Computed values

Ir(111) with adsorbed N2H4 and no other surface species or termination layer, molecular adsorption, coverage 0.98 nm⁻² by r2SCAN+rVV10 → shortest adsorbate–surface N–Ir distance 2.14 Å, largest-magnitude change in N-N bond length on adsorption (signed) 0.044 Å, largest N-H bond length change, adsorbed minus free molecule 0.008 Å